| compound | symmetry | system | theory | remark | result |
|---|---|---|---|---|---|
| ordered Sr0.5Ba0.5NbO3 | #123 | - | SevenNet-l3i5 (machine-learned potential) | - | lowest zone-centre optic mode frequency (negative when imaginary) 58.81 cm⁻¹ |
| InGa5N3As3 | Pmm2 | - | SevenNet-0 (machine-learned potential) | - | lowest zone-centre optic mode frequency (negative when imaginary) 45.85 cm⁻¹ |
| SrNiCuZn | #160 | - | DFT-HSE06 | - | lowest zone-centre optic mode frequency (negative when imaginary) 65.80 cm⁻¹ |
| ordered InTe0.5Se0.25S0.25 | #160 | - | PET-OMat-S+D3(BJ) (machine-learned potential) | - | lowest zone-centre optic mode frequency (negative when imaginary) 19.96 cm⁻¹ |
| Nb3Co2Al3 | #189 | - | DFT-HSE06 | doubtful: the run may have ended in a false, metastable or unconverged electronic or spin state | lowest zone-centre optic mode frequency (negative when imaginary) -638.4 cm⁻¹ |
| Ru3Co2NiAl2 | #123 | - | PET-OMat-S (machine-learned potential) | - | lowest zone-centre optic mode frequency (negative when imaginary) 90.68 cm⁻¹ |
| TaRh4Al5 | #123 | - | PET-OMAD-S (machine-learned potential) | - | lowest zone-centre optic mode frequency (negative when imaginary) 70.35 cm⁻¹ |
| ZrHfCu | #129 | - | SevenNet-l3i5 (machine-learned potential) | - | lowest zone-centre optic mode frequency (negative when imaginary) 57.69 cm⁻¹ |
| Cs3NbO2S2 | #44 | - | PET-MAD-S 1.6 (machine-learned potential) | doubtful: it relaxed to a cell whose proportions differ from the given one's by over 8% | lowest zone-centre optic mode frequency (negative when imaginary) -39.94 cm⁻¹ |
| Pd3Au3In2 | Pmmm | - | DFT-PBEsol | - | lowest zone-centre optic mode frequency (negative when imaginary) 71.65 cm⁻¹; reflectance (589 nm) 60.54 %; optical constant n at 589 nm 2.433; 589 nm extinction coefficient 3.588; 193 nm extinction coefficient 1.796 |
| AgAlTe2 | #38 | - | MACE-MPA-0 (machine-learned potential) | - | lowest zone-centre optic mode frequency (negative when imaginary) 13.73 cm⁻¹ |
| Pb6SiSe8 | #216 | - | MACE-MPA-0 (machine-learned potential) | - | lowest zone-centre optic mode frequency (negative when imaginary) -26.16 cm⁻¹ |
| Ti5C2N3 | #71 | - | DFT-PBEsol | - | lowest zone-centre optic mode frequency (negative when imaginary) 179.4 cm⁻¹ |
| Ti2MnRh2CuGa2 | #115 | - | DFT-HSE06 | - | lowest zone-centre optic mode frequency (negative when imaginary) 125.8 cm⁻¹ |
| SrCa5Te6 | #12 | - | PET-MAD-S 1.6 (machine-learned potential) | - | lowest zone-centre optic mode frequency (negative when imaginary) 68.85 cm⁻¹ |
| CuGeO3 | #161 | - | SevenNet-l3i5 (machine-learned potential) | - | lowest zone-centre optic mode frequency (negative when imaginary) 81.46 cm⁻¹ |
| Ba2Mg2PBiO | #8 | - | SevenNet-0 (machine-learned potential) | - | lowest zone-centre optic mode frequency (negative when imaginary) 35.59 cm⁻¹ |
| WCo3CuAl3 | #99 | - | MACE-MPA-0 (machine-learned potential) | - | lowest zone-centre optic mode frequency (negative when imaginary) 78.78 cm⁻¹ |
| 36H-SiC | - | - | DFT-r2SCAN | - | lowest zone-centre optic mode frequency (negative when imaginary) 27.01 cm⁻¹ |
| CO2 | #136 | - | PBEsol+D3 | - | lowest zone-centre optic mode frequency (negative when imaginary) 120.5 cm⁻¹ |
| Y2FeO4 | #139 | - | SevenNet-l3i5 (machine-learned potential) | - | lowest zone-centre optic mode frequency (negative when imaginary) -146.8 cm⁻¹ |
| Pt5Ni7 | #3 | - | MACE-MPA-0 (machine-learned potential) | - | lowest zone-centre optic mode frequency (negative when imaginary) 62.03 cm⁻¹ |
| BaCuIn | #12 | - | PET-OMat-S (machine-learned potential) | - | lowest zone-centre optic mode frequency (negative when imaginary) 60.04 cm⁻¹ |
| Cu9AuSn2 | #123 | - | PET-OMat-S (machine-learned potential) | - | lowest zone-centre optic mode frequency (negative when imaginary) 57.17 cm⁻¹ |
| ordered W0.5Mo0.5S1.5Se0.5 | - | two-dimensional structure, ε_yy = +2%, other strain components zero, y in-plane and ⊥ shortest lattice vector | GFN1-xTB (tight binding) | - | lowest zone-centre optic mode frequency (negative when imaginary) 102.7 cm⁻¹ |
| B1 YN | - | under biaxial strain of +1.6% in the (110) plane, other dimensions fixed | DFT (LDA) | - | lowest zone-centre optic mode frequency (negative when imaginary) 143.8 cm⁻¹ |
| Sc2Co3Al | P63/mmc | - | DFT-PBEsol | - | lowest zone-centre optic mode frequency (negative when imaginary) 102.0 cm⁻¹ |
| Hf2WCo3AlGe2 | #6 | - | PET-OMat-S (machine-learned potential) | - | lowest zone-centre optic mode frequency (negative when imaginary) 59.36 cm⁻¹ |
| TiNi4Ga3 | #139 | - | MACE-MPA-0 (machine-learned potential) | - | lowest zone-centre optic mode frequency (negative when imaginary) 90.98 cm⁻¹ |
| PbZn3Se2Te2 | #25 | - | PET-OMat-S+D3(BJ) (machine-learned potential) | - | lowest zone-centre optic mode frequency (negative when imaginary) 14.63 cm⁻¹ |
| CoCu3 | #221 | - | EAM (force field) | - | lowest zone-centre optic mode frequency (negative when imaginary) 178.8 cm⁻¹ |
| Mg2Ti3GaO8 | R-3m | - | SevenNet-0 (machine-learned potential) | - | lowest zone-centre optic mode frequency (negative when imaginary) -40.63 cm⁻¹ |